At the ωB97M-V//PBE0-D3(BJ) level, the gas-phase reaction Zr2Cl8 → 2 ZrCl4 (remark: not checked against measurements) shows a ΔH_diss at 298 K of 42.4 kJ mol⁻¹.
According to r2SCAN-D4//PBE0-D3(BJ), the gas-phase reaction [BeI2]2 → 2 BeI2 (remark: not checked against measurements) has a dissociation enthalpy ΔH at 298 K of 89.5 kJ mol⁻¹.
At the ωB97M-V//PBE0-D3(BJ) level, the gas-phase reaction Mo2O4Br4 → 2 MoO2Br2 (remark: not checked against measurements) shows a ΔH_diss at 298 K of 22.7 kJ mol⁻¹.
According to ωB97M(2)//PBE0-D3(BJ), the gas-phase reaction [InMe2(NH2)]2 → 2 InMe2(NH2) (remark: not checked against measurements) has a dissociation enthalpy ΔH at 298 K of 208.6 kJ mol⁻¹.
At the CCSD(T)//PBE0-D3(BJ) level, the gas-phase reaction Ta2F10 → 2 TaF5 (remark: not checked against measurements) shows a ΔH_diss at 298 K of 117.0 kJ mol⁻¹.
At the ωB97M-V//PBE0-D3(BJ) level, the gas-phase reaction [Sc(OEt)3]2 → 2 Sc(OEt)3 (remark: not checked against measurements) shows a dissociation enthalpy ΔH at 298 K of 270.2 kJ mol⁻¹, a reaction Gibbs free energy at 298 K and 1 bar of 192 kJ mol⁻¹, a reaction Gibbs free energy at 500 K and 1 bar of 136 kJ mol⁻¹ and a reaction Gibbs free energy at 700 K and 1 bar of 81 kJ mol⁻¹.
At the PBE0-D3(BJ) level, the gas-phase reaction [Li(OEt)]2 → 2 Li(OEt) (remark: not checked against measurements) shows a dissociation enthalpy ΔH at 298 K of 241.4 kJ mol⁻¹ and a reaction entropy at 298 K and 1 bar of 167 J/(mol K).
According to optB88-vdW//PBE0-D3(BJ), the gas-phase reaction Zr2Br8 → 2 ZrBr4 (remark: not checked against measurements) has a ΔH_diss at 298 K of 24.9 kJ mol⁻¹.
According to PBE0-D3(BJ), the gas-phase reaction [InMe2(NEtMe)]2 → 2 InMe2(NEtMe) (remark: not checked against measurements) has a dissociation enthalpy ΔH at 298 K of 197.5 kJ mol⁻¹ and a reaction entropy at 298 K and 1 bar of 236 J/(mol K).
At the CCSD(T)//PBE0-D3(BJ) level, the gas-phase reaction [SnCl4]2 → 2 SnCl4 (remark: the dimer is a loose pair) shows a dissociation enthalpy ΔH at 298 K of 12.5 kJ mol⁻¹.
According to ωB97M(2)//PBE0-D3(BJ), the gas-phase reaction [VMe4]2 → 2 VMe4 (remark: not checked against measurements; a ground state's spin is unsure; the dimer is a loose pair) has a dissociation enthalpy ΔH at 298 K of 6.8 kJ mol⁻¹.
At the RPBE//PBE0-D3(BJ) level, the gas-phase reaction Al2(CH3CH(CH2)CH3)6 → 2 Al(CH3CH(CH2)CH3)3 (remark: not checked against measurements) shows a ΔH_diss at 298 K of -44.1 kJ mol⁻¹.
According to r2SCAN-D4//PBE0-D3(BJ), the gas-phase reaction [LaPh3]2 → 2 LaPh3 (remark: not checked against measurements) has a dissociation enthalpy ΔH at 298 K of 246.4 kJ mol⁻¹.
At the CCSD(T)//PBE0-D3(BJ) level, the gas-phase reaction [Zn(vinyl)Cl]2 → 2 Zn(vinyl)Cl (remark: not checked against measurements) shows a dissociation enthalpy ΔH at 298 K of 76.4 kJ mol⁻¹.
According to r2SCAN+rVV10//PBE0-D3(BJ), the gas-phase reaction Nb2(CH3O)10 → 2 Nb(CH3O)5 (remark: not checked against measurements) has a ΔH_diss at 298 K of 145.4 kJ mol⁻¹.
At the optB88-vdW//PBE0-D3(BJ) level, the gas-phase reaction Cu3Cl3 → 3 CuCl (remark: not checked against measurements) shows a ΔH_diss at 298 K of 526.2 kJ mol⁻¹.
According to PBE0-D3(BJ), the gas-phase reaction Mo3F15 → 3 MoF5 (remark: not checked against measurements; a ground state's spin is unsure) has a ΔH_diss at 298 K of 219.9 kJ mol⁻¹ and a reaction entropy at 298 K and 1 bar of 392 J/(mol K).
At the PBE0-D3(BJ) level, the gas-phase reaction [Ti(NMe2)4]2 → 2 Ti(NMe2)4 (remark: not checked against measurements; the dimer is a loose pair) shows a dissociation enthalpy ΔH at 298 K of 26.8 kJ mol⁻¹ and a reaction entropy at 298 K and 1 bar of 193 J/(mol K).
At the ωB97M-V//PBE0-D3(BJ) level, the gas-phase reaction [InEt]2 → 2 InEt shows a dissociation enthalpy ΔH at 298 K of 36.0 kJ mol⁻¹, a reaction Gibbs free energy at 298 K and 1 bar of -10 kJ mol⁻¹, a reaction Gibbs free energy at 500 K and 1 bar of -44 kJ mol⁻¹ and a reaction Gibbs free energy at 700 K and 1 bar of -78 kJ mol⁻¹.
According to RPBE//PBE0-D3(BJ), the gas-phase reaction Ni2Cl4 → 2 NiCl2 (remark: not checked against measurements; a ground state's spin is unsure) has a ΔH_diss at 298 K of 68.8 kJ mol⁻¹.
At the CCSD(T)//PBE0-D3(BJ) level, the gas-phase reaction [YMe3]2 → 2 YMe3 (remark: not checked against measurements) shows a dissociation enthalpy ΔH at 298 K of 236.4 kJ mol⁻¹.
According to r2SCAN-D4//PBE0-D3(BJ), the gas-phase reaction [Al(OSiMe3)3]2 → 2 Al(OSiMe3)3 (remark: not checked against measurements) has a dissociation enthalpy ΔH at 298 K of 299.0 kJ mol⁻¹.
According to r2SCAN-D4//PBE0-D3(BJ), the gas-phase reaction [BMe2(OAc)]2 → 2 BMe2(OAc) (remark: not checked against measurements) has a dissociation enthalpy ΔH at 298 K of 59.9 kJ mol⁻¹.